GeF4 (I-43m, #217); AK13; energy at which optical absorption first reaches 10 per micrometre 8.192 eV; optical reflectance for 589 nm light 1.751 %; RI at 589 nm 1.305; k (589 nm) 0.000; RI at 193 nm 1.388; k (193 nm) 0.000
TlTaF8 (Amm2, #38); DFT-HSE06; energy at which optical absorption first reaches 10 per micrometre 5.648 eV; optical reflectance for 589 nm light 5.112 %; RI at 589 nm 1.584; k (589 nm) 0.000